Simulation summary

transition-state theory on HSE06-D3(BJ)//r²SCAN+rVV10 run on amorphous SiO2 with 4.1 OH per nm², reaction O-H* + SiH(NMe2)3 → O-SiH(NMe2)2* + HNMe2 (SiH(NMe2)3 = tris(dimethylamino)silane), 1.45 nm² cell, gas at 10 Pa (remark: r2SCAN+rVV10 missed its lab check on sticking probabilities; one patch of a glass that a learned potential made; the slab has a lower form) finished: log10 of the net rate per site in s⁻¹, ignoring competing reactions (150 °C) = 2.1, log10 of the net rate per site in s⁻¹, ignoring competing reactions (250 °C) = 1.1, log10 of the net rate per site in s⁻¹, ignoring competing reactions (350 °C) = 0.4, log10 of the net rate per site in s⁻¹, ignoring competing reactions (450 °C) = -0.1